First-principles data

Lu4C3 (I-43d, #220) (temperature: 600) was studied in Boltzmann equation in r2SCAN, where its average lattice thermal conductivity at 600 K from the Boltzmann transport equation with r2SCAN equals 2.48 W m⁻¹ K⁻¹, its lowest principal lattice thermal conductivity at 600 K from the phonon Boltzmann equation with r2SCAN force constants equals 2.48 W m⁻¹ K⁻¹, its κL,max/κL,min at 600 K (r2SCAN, BTE) equals 1.00, its mean phonon Γ/ω at 600 K (r2SCAN BTE) equals 3.7 % and its wave-like tunneling fraction of the lattice thermal conductivity at 600 K from the Boltzmann transport equation with r2SCAN equals 23 %.